Simulation summary

formula; space group; case; method; result
Be3MgSeTe3; R3m, rhombohedral; uniaxial strain ε = -0.8% along [0001]; PET-OMat-S (machine-learned potential); "E_strained − E_unstrained 0.558 meV per atom; σ_uniaxial (tensile > 0) -0.899 GPa"
TaMoRh6; P-6m2, hexagonal; -; DFT (PBEsol); formation energy from the elements -0.44 eV per atom
zircon-type lutetium orthovanadate; I4_1/amd, tetragonal; -; r2SCAN meta-GGA; lowest q = 0 optical phonon frequency ν_opt (minus sign if imaginary) 96.99 1/cm
KNbS2; P63/mmc; -; DFT (PBEsol); calculated min. direct gap 1.404 eV